Ca3S2Se (P-3m1) was studied in PBEsol (remark: without LO-TO splitting), where its top optical phonon equals 306 cm⁻¹.
Within LDA, InAl3P2Sb2 (P-4m2) (remark: without LO-TO splitting) is found to have a top optical phonon of 390 cm⁻¹.
Within PBEsol, Ti2RhAl5 (Cmmm) (remark: without LO-TO splitting) is found to have a top optical phonon of 378 cm⁻¹.
Within PBEsol, ZrRhPdAl (F-43m) (remark: without LO-TO splitting) is found to have a top optical phonon of 256 cm⁻¹.